Computed values

crystal	case	functional	remark	result
amorphous phase of In-Ga-Zn-O with 1:3:6 cation stoichiometry	Zn atom (bonded to 4 O; 3.54 Å from the defect) at an O vacancy holding two H (charge 0; as two H on metals; the missing O was bonded to 1 Ga and 3 Zn; nearest metals Ga at 1.9 Å, Zn at 2.0 Å, Zn at 2.0 Å, Zn at 2.3 Å and Ga at 3.4 Å)	r²SCAN	not checked against measurements; a learned potential made the glass; with the core hole its sign may differ	Zn 1s binding energy shift in the initial-state approximation, relative to the Zn mean in the pristine film 0.03 eV; initial-state chemical shift of the Zn 1s XPS binding energy from the same atom's defect-free value -0.11 eV
[As(H$_3$SiO$_4$)(OH)$_2$] in water	trigonal pyramidal, singlet, ligand bound by 1 O, protonated at O ×3; ligand, in any protonation state: silicate	ωB97M-V/SMD//B3LYP-D4 with no outer waters	-	As–O(ligand) WBI 0.76; minimum arsenic–hydroxide Wiberg bond index 0.77; maximum arsenic–hydroxide bond order (Wiberg) 0.80